Crystal & Case & Theory & Result \\
\hline
B absorbed interstitially just under the (10-11) surface of Ru & 1.5 B/nm², most stable site at a depth of 2.15–4.3 Å & rev-vdW-DF2 & height of B above the clean surface's top atoms -3.12 Å; distance from B to the nearest Ru 2.03 Å; Bader charge of B -0.03 e \\
transition state for diffusion of B into the Si-terminated MnP-type RhSi(011) surface & axis setting b < a < c, 1.3 B atoms nm⁻², between the lowest minima in the 0–2.15 Å and 2.15–4.3 Å depth windows & rev-vdW-DF2 & height of B above the clean surface's top atoms -3.14 Å; distance from B to the nearest Si 1.97 Å; distance from B to the nearest Rh 2.01 Å; Bader charge of B -0.45 e \\
interstitial B in the subsurface region of the Si/Ti-terminated C54 TiSi2(131) surface & axis order a < b < c, 1.4 B·nm⁻², most stable subsurface site within the first 2.15 Å & rev-vdW-DF2 & height of B above the clean surface's top atoms -1.01 Å; distance from B to the nearest Si 2.07 Å; distance from B to the nearest Ti 2.40 Å; Bader charge of B -1.57 e \\
subsurface interstitial B under the Al/Ru-terminated RuAl(110) surface & 1.3 B atoms/nm², most stable site 2.15 to 4.3 Å deep & rev-vdW-DF2 & height of B above the clean surface's top atoms -3.11 Å; distance from B to the nearest Al 1.99 Å; distance from B to the nearest Ru 2.05 Å; Bader charge of B -0.87 e \\